Computed values

r²SCAN predicts that a Pt1 S2 Sn1 Te2(110) slab (Imm2, No. 44) (10.8 Å thick film) has a nearest-neighbor distance averaged over all atoms of 2.502 Å, a film thickness measured between the outermost atomic centers of 9.121 Å and a closest atom–atom distance of 2.307 Å.
HSE06 gives a C2 Sc1 Se2 Y3(11-20) slab (P3m1, No. 156) (7.3 Å thick film) a nearest-neighbor distance averaged over all atoms of 2.378 Å, a film thickness measured between the outermost atomic centers of 6.231 Å and a closest atom–atom distance of 2.098 Å.
r²SCAN predicts that a Cu1 In3 La3 Pt2(10-10) slab (P-62m, No. 189) (13.3 Å thick film) has a nearest-neighbor distance averaged over all atoms of 2.891 Å, a film thickness measured between the outermost atomic centers of 11.92 Å and a closest atom–atom distance of 2.736 Å.
r²SCAN predicts that a Cu1 Rh5(101) slab (P4/mmm, No. 123) (10.4 Å thick film) has a nearest-neighbor distance averaged over all atoms of 2.588 Å, a film thickness measured between the outermost atomic centers of 9.340 Å and a closest atom–atom distance of 2.537 Å.
HSE06 gives an ordered Mg0.2Cd0.2Zn0.6Te(100) slab (Imm2, No. 44) (6.6 Å thick film) a nearest-neighbor distance averaged over all atoms of 2.668 Å, a film thickness measured between the outermost atomic centers of 4.988 Å and a closest atom–atom distance of 2.615 Å.
r²SCAN predicts that a Co1 Ge1 V1(100) slab (Pnma, No. 62) (14.9 Å thick film) has a nearest-neighbor distance averaged over all atoms of 2.331 Å, a film thickness measured between the outermost atomic centers of 13.40 Å and a closest atom–atom distance of 2.249 Å.
r²SCAN gives a Bi1 In1 O2(10-10) slab (P63/mmc, No. 194) (5.8 Å thick film) a nearest-neighbor distance averaged over all atoms of 2.185 Å, a film thickness measured between the outermost atomic centers of 4.602 Å and a closest atom–atom distance of 2.101 Å.
r²SCAN gives a Co3 Ga4(0001) slab (R-3m, No. 166) (19.2 Å thick film) a nearest-neighbor distance averaged over all atoms of 2.410 Å, a film thickness measured between the outermost atomic centers of 17.71 Å and a closest atom–atom distance of 2.373 Å.